DFT results

* CaSnPbCl6 in P312, +2.4% biaxial strain in the (0001) plane, other dimensions held: DFT (PBE) direction-averaged hole mass mh (harmonic mean) 0.947 m_e
* Ge3Si13 in Cm, -1.6% biaxial strain in the (001) plane: DFT (PBEsol) direction-averaged hole mass mh (harmonic mean) 0.194 m_e
* PbZnS2 in R-3m: DFT (PBE) (remark: doubtful: the gap is so narrow that the bands may be inverted) direction-averaged hole mass mh (harmonic mean) 0.307 m_e
* NaLaHf2O6 in P4/mmm: DFT (PBEsol) (remark: doubtful) direction-averaged hole mass mh (harmonic mean) 1.619 m_e
* CaZnPI in R3m: DFT (PBE) (remark: doubtful) direction-averaged hole mass mh (harmonic mean) 0.288 m_e
* Cu2Ta2O7 in C2: DFT (PBE) (remark: doubtful) direction-averaged hole mass mh (harmonic mean) 4.164 m_e
* CdSnO3 in R32: vdW-DF-cx (remark: doubtful) direction-averaged hole mass mh (harmonic mean) 1.686 m_e
* Ge2Si3 in C2/m, +2% biaxial strain in the (001) plane, other dimensions held: DFT (PBEsol) direction-averaged hole mass mh (harmonic mean) 0.160 m_e, ΔE vs. the undeformed cell 10.28 meV per atom, mean biaxial stress (tension positive) 3.748 GPa